| crystal | space group | system | functional | heat of solution of O on N's site [eV] | heat of solution of O on N's site at saturation [eV] | change of volume by one atom of O on N's site [Å³] |
|---|---|---|---|---|---|---|
| Nb₃N | Pnma | dilute solid solution of oxygen | LDA | -4.65 | 0.08 | -0.1 |
| TiMoN₂ | Pmmn | dilute solid solution of oxygen | r²SCAN | -2.35 | 1.24 | 0.9 |